DFT results

Within RPBE, the (001) surface of stannite Ag2CdGeSe4 (space group I-42m) (remark: relaxed again to a volume 10% larger than its try's) is found to have an energy of hydrogen adsorption with the revised Perdew–Burke–Ernzerhof (RPBE) functional of 0.88 eV.
Within RPBE, the (100) surface of Sr4Hg3Sb (space group I4/mmm) (remark: relaxed again to a volume 8% larger than its try's) is found to have an energy of hydrogen adsorption with the revised Perdew–Burke–Ernzerhof (RPBE) functional of -0.26 eV, an energy of sulfur adsorption with the revised Perdew–Burke–Ernzerhof (RPBE) functional of -1.97 eV and a ΔE_H* − ΔE_S* (RPBE) of 1.71 eV.
Within RPBE, Mg2Pd5Bi (space group Pbam) is found to have an energy of hydrogen adsorption with the revised Perdew–Burke–Ernzerhof (RPBE) functional of -0.62 eV.
the Y3Pd (010) surface (space group Pnma, #62) was studied in RPBE, where its energy of hydrogen adsorption with the revised Perdew–Burke–Ernzerhof (RPBE) functional equals -0.994 eV, its RPBE adsorption energy of CO equals -2.45 eV and its E_ads(H) − E_ads(CO) (RPBE) equals 1.45 eV.
TbPt4Ag (space group F-43m, #216) was studied in RPBE, where its energy of hydrogen adsorption with the revised Perdew–Burke–Ernzerhof (RPBE) functional equals -0.47 eV, its energy of sulfur adsorption with the revised Perdew–Burke–Ernzerhof (RPBE) functional equals -1.474 eV and its ΔE_H* − ΔE_S* (RPBE) equals 1.00 eV.
Within RPBE, the Cu5Au4 (110) surface (space group I4/mmm, #139) is found to have an energy of hydrogen adsorption with the revised Perdew–Burke–Ernzerhof (RPBE) functional of 0.29 eV, a RPBE adsorption energy of OH of 0.79 eV and an E_ads(H) − E_ads(OH) (RPBE) of -0.50 eV.
Within RPBE, the (001) surface of Sr3Fe2O7 (space group I4/mmm) is found to have an energy of hydrogen adsorption with the revised Perdew–Burke–Ernzerhof (RPBE) functional of -1.34 eV.
Within RPBE, the Ba2Pt10H (010) surface (space group Cmm2, #35) is found to have an energy of hydrogen adsorption with the revised Perdew–Burke–Ernzerhof (RPBE) functional of -0.74 eV, an energy of oxygen adsorption with the revised Perdew–Burke–Ernzerhof (RPBE) functional of -0.04 eV and a ΔE_H* − ΔE_O* (RPBE) of -0.70 eV.
Within RPBE, the (111) surface of Cu3As (space group Pm-3m) is found to have an energy of hydrogen adsorption with the revised Perdew–Burke–Ernzerhof (RPBE) functional of -0.24 eV, an energy of oxygen adsorption with the revised Perdew–Burke–Ernzerhof (RPBE) functional of 0.60 eV and a ΔE_H* − ΔE_O* (RPBE) of -0.84 eV.
the Ce2AlGe6 (001) surface (space group C2/m, #12) was studied in RPBE, where its energy of hydrogen adsorption with the revised Perdew–Burke–Ernzerhof (RPBE) functional equals 0.02 eV.
Within RPBE, the (101) surface of Pd3Ge (space group I4/mcm) is found to have an energy of hydrogen adsorption with the revised Perdew–Burke–Ernzerhof (RPBE) functional of -0.38 eV.
The (0001) surface of RhPd2 (space group P-3m1) was studied in RPBE, where its energy of hydrogen adsorption with the revised Perdew–Burke–Ernzerhof (RPBE) functional equals -0.25 eV.